compound  symmetry  theory  modulus of rigidity [GPa]  Young's modulus [GPa]
Al₆BaPt  P4/mmm, No. 123  r2SCAN meta-GGA  50  124
C₂Ca₂Mn₂N  C2/m, No. 12  r2SCAN meta-GGA  47  122
In₃₁RuSe₃₂Te₁₆  Cm, No. 8  r²SCAN+rVV10  11  28
BFe₅Ge₂  I4/mcm, No. 140  r2SCAN meta-GGA  66  170
Ba₄Hf₃O₁₀  I4/mmm, No. 139  r2SCAN meta-GGA  82  206
Fe₂B₂O₅ (iron pyroborate)  P1̄, No. 2  r²SCAN+U  42  115
Cd₂Cl₅Rb  Cmcm, No. 63  r²SCAN+rVV10  13  34
Bi₂O₆Os  C2/c, No. 15  r2SCAN meta-GGA  41  109
BaInAlTe4  P4/nbm  r²SCAN+rVV10  14  35
Co3Pt2Ga8  Cmmm  r2SCAN meta-GGA  55  145
Heusler MgNi₂Sb  -  r²SCAN+rVV10  49  131
I₄MnSn  C2/m, No. 12  r²SCAN+rVV10  9  23
Li₃NaO₄Si  I4/m, No. 87  r2SCAN meta-GGA  31  82
CoGa₃Zr₃  C2/m, No. 12  r2SCAN meta-GGA  72  181
Ca₃Ga₃N₅  P1̄, No. 2  r2SCAN meta-GGA  51  132
TiCo5  Cmmm  r2SCAN meta-GGA  81  212